Within PET-OMAD-S (machine-learned potential), PbNaI3 (No. 221) is found to have a formation energy of -0.81 eV/atom. Within vdW-DF, MgCdW2O6 (R3) (remark: doubtful: it includes the strain energy of another functional's geometry) is found to have a formation energy of -1.88 eV/atom. CdNiBa2C6 (No. 225) was studied in PBE (remark: doubtful: it includes the strain energy of another functional's geometry), where its formation energy equals 1.94 eV/atom. ZnPbS2 (P4mm) was studied in PBE (remark: doubtful: it includes the strain energy of another functional's geometry), where its formation energy equals -0.36 eV/atom. YCd2Si2 (P-3m1) was studied in PBEsol, where its formation energy equals -0.22 eV/atom. PtRuMn2Sb2 (No. 31) was studied in PBEsol, where its formation energy equals 0.03 eV/atom. Within LDA, AgW (No. 65) is found to have a formation energy of 0.60 eV/atom. Within MACE-MPA-0 (machine-learned potential), SnCdSSe (No. 123) is found to have a formation energy of -0.42 eV/atom. In2Al2Ba3 (No. 71) was studied in MS2 (remark: doubtful: it includes the strain energy of another functional's geometry), where its formation energy equals -0.33 eV/atom. B2 MgTm (No. 221) was studied in LDA, where its formation energy equals -0.07 eV/atom. Within revPBE, Al3PAs2 (No. 44) is found to have a formation energy of -0.54 eV/atom. Within revPBE+D3(BJ), ordered InSb0.75As0.25 (No. 215) (remark: doubtful: it includes the strain energy of another functional's geometry) is found to have a formation energy of -0.02 eV/atom. Within PET-OMat-S (machine-learned potential), Hg5CdS6 (No. 5) is found to have a formation energy of -0.19 eV/atom. Within LAK, CuCo (No. 166) is found to have a formation energy of 0.07 eV/atom. Within r2SCAN, LuSe (lutetium monoselenide) (No. 186) (remark: doubtful: it includes the strain energy of another functional's geometry) is found to have a formation energy of -1.35 eV/atom. Within rev-vdW-DF2, SbB2N3 (No. 156) is found to have a formation energy of -0.01 eV/atom. ordered K0.5Na0.5NbO3 (No. 146) was studied in PBE, where its formation energy equals -2.52 eV/atom. NbTaSiGe (Pmmm) was studied in PBE, where its formation energy equals -0.20 eV/atom. Within MACE-MPA-0 (machine-learned potential), Ba2SrHf3O9 (Pmm2) is found to have a formation energy of -3.53 eV/atom. Within PET-OMat-S (machine-learned potential), InNiAuMn (No. 215) is found to have a formation energy of -0.05 eV/atom. Al2W2BC (No. 38) was studied in PBEsol, where its formation energy equals 0.15 eV/atom. Within LDA, HfZrSi2O8 (I-4m2) (remark: doubtful: it includes the strain energy of another functional's geometry) is found to have a formation energy of -3.59 eV/atom. TiSi3O8 (No. 156) was studied in PBEsol, where its formation energy equals -2.86 eV/atom. Within PET-OMAD-S (machine-learned potential), Al5P2As2Sb (R3m) is found to have a formation energy of -0.39 eV/atom.